First-principles data

Formula  Symmetry  Case  Theory  Remark  Result  measured
InAlP2  P3m1  point defect Si_Al, site fraction 1/9  PBE  -  substitution energy E_sub 1.9 eV  -
GeBiSbTe4  -  free-standing 2D crystal  PBEsol  -  cell parameter a 4.227 Å; vertical distance between the top and bottom atoms 11.03 Å  -
SiGe  I-4m2  neutral Ge vacancy (next to 2 Ge and 2 Si), 30-atom cell  PBE  -  calculated occupied-unoccupied gap 0.000 eV  -
Sn2GeS2Se4  -  neutral Sn-on-Se antisite (site 3 of 4) in a sheet, 27-atom cell  PBEsol  -  E_vac − E_VBM 4.9 eV  -
CsCNS  Pnma  point defect Al_C, site fraction 1/8  PBE  -  total magnetic moment per cell 1 Bohr magnetons; highest spin magnetic moment among all atomic sites 0.555 Bohr magnetons  -
VMoW2O10  Cm  -  MACE-MPA-0 (machine-learned potential)  -  bulk modulus B_0 154 GPa  -
Bi2Sb2SeTe5  -  free-standing 2D crystal  PBEsol  -  E_vac − E_VBM 5.2 eV  -
diamond cubic Si  Fd-3m  P substituting for Si, 1 in 32  PBE  -  substitution energy E_sub 0.2 eV  -
GaAl  R-3m  (10-10) facet, 10.1 Å thick film  optB86b-vdW  doubtful: it includes the strain energy of another functional's geometry  surface energy 0.8 J/m2  -
Mg4ZnO5  R-3m  point defect Vac_Zn^0, 40 atoms/cell  PBEsol+D3(BJ)  -  total magnetic moment per cell 2 Bohr magnetons; highest spin magnetic moment among all atomic sites 0.236 Bohr magnetons  -
anatase-type ZrO2  -  (001) facet, 10.8 Å thick film  HSE06@PBE  -  electron affinity (EA) 2.1 eV  ZrO2 (phase not stated): electron affinity = 2.5 eV
Hf3ZrS8  P-3m1  point defect Vac_S^0 (site 1 of 4), pure-element reservoirs, 36-atom supercell  PBE+D3(BJ)  -  energy of formation 4.1 eV  -
NbSnS2Se2  Cm  free-standing 2D crystal, 1L  PBE+D3(BJ)  -  energy of cleavage 0.4 J/m2  -
L10 NiCu  -  (110) facet, 7.0 Å thick film  LDA  doubtful  near-Fermi-level density of states (DOS, window half-width ≈ 0.2 eV) 1.388 states/eV per atom  -
HfZrTiSiO8  I-4m2  -  PBE  -  formation energy per atom -3.2 eV per atom  -
CdZn3O4  P3m1  (11-20) facet, 6.6 Å thick film  PBEsol  -  E_vac − E_VBM 6.0 eV  -
YScNb2O8  P2  -  PBEsol  -  atomic volume 11 Å3/atom  -
YScN2  P4/mmm  (110) facet, 7.0 Å thick film  LDA  -  E_vac − E_VBM 3.5 eV  -
Cd2SeTe  P3m1  (11-20) surface, 4.4 Å film  PBEsol  -  E_vac − E_VBM 5.7 eV  -
MoSSe  P63mc  sheet, 3 layers  LDA  doubtful  E_vac − E_VBM 3.8 eV  -
wurtzite CdS  -  (10-10) facet, 3.6 Å thick film  revPBE  doubtful: it includes the strain energy of another functional's geometry  surface energy 0.3 J/m2  -
Sn3SSe5  R3  free-standing 2D crystal, 1L  PET-MAD-S 1.6+D3(BJ) (machine-learned potential)  -  energy of cleavage 0.3 J/m2  -
Cd5Se3Te2  Imm2  -  PBE  -  atomic volume 32 Å3/atom  -
CaGa2P2  P63/mmc  point defect Ga_P^0, pure-element reservoirs, 30-atom supercell  PET-MAD-S 1.6 (machine-learned potential)  -  energy of formation 2.2 eV  -